First-principles data

crystal, space group, theory, result
MoN2H2, "P6_3/mmc, No. 194", "an optimally tuned hybrid (PBE-based, with a spin-orbit correction)", "calculated excess of the least direct gap over the band gap, by the optimally tuned hybrid 0.00 eV"
calcium zinc oxide CaZnO2, "R-3m, No. 166", "an optimally tuned hybrid (PBE-based, with a spin-orbit correction)", "calculated excess of the least direct gap over the band gap, by the optimally tuned hybrid 0.62 eV"
Te2SO7, "Pmn2_1, No. 31", "an optimally tuned hybrid (PBE-based, with a spin-orbit correction)", "calculated excess of the least direct gap over the band gap, by the optimally tuned hybrid 0.06 eV"
strontium tungsten oxide Sr3WO6, "P2_1/c, No. 14", "an optimally tuned hybrid (PBE-based, with a spin-orbit correction)", "calculated excess of the least direct gap over the band gap, by the optimally tuned hybrid 0.20 eV"
CuAu-ordered GaAlN2, -, "an optimally tuned hybrid (PBE-based, with a spin-orbit correction)", "calculated excess of the least direct gap over the band gap, by the optimally tuned hybrid 0.00 eV"
Sc6Si10O29, "P-1, No. 2", an optimally tuned hybrid (PBE-based), "calculated excess of the least direct gap over the band gap, by the optimally tuned hybrid 0.22 eV; tuned share of exact exchange at short range 33.4 %; spread of the Wannier function that it's tuned on 0.92 Å²"
BC2P, "I-42d, No. 122", an optimally tuned hybrid (PBE-based), "calculated excess of the least direct gap over the band gap, by the optimally tuned hybrid 0.00 eV; tuned share of exact exchange at short range 24.0 %; spread of the Wannier function that it's tuned on 1.80 Å²"
In3AsSe3, "Cm, No. 8", "an optimally tuned hybrid (PBE-based, with a spin-orbit correction)", "calculated excess of the least direct gap over the band gap, by the optimally tuned hybrid 0.00 eV"
scandium indium selenide ScInSe2, "R-3m, No. 166", "an optimally tuned hybrid (PBE-based, with a spin-orbit correction)", "calculated excess of the least direct gap over the band gap, by the optimally tuned hybrid 0.96 eV"
indium gallium phosphide InGaP2, "Pna2_1, No. 33", "an optimally tuned hybrid (PBE-based, with a spin-orbit correction)", "calculated excess of the least direct gap over the band gap, by the optimally tuned hybrid 0.00 eV"
barium scandium oxide Ba2Sc2O5, "Pbam, No. 55", "an optimally tuned hybrid (PBE-based, with a spin-orbit correction)", "calculated excess of the least direct gap over the band gap, by the optimally tuned hybrid 0.15 eV"
Ca3MgAlCO2N, "R3m, No. 160", an optimally tuned hybrid (PBE-based), "calculated excess of the least direct gap over the band gap, by the optimally tuned hybrid 0.91 eV; tuned share of exact exchange at short range 20.1 %; spread of the Wannier function that it's tuned on 2.35 Å²"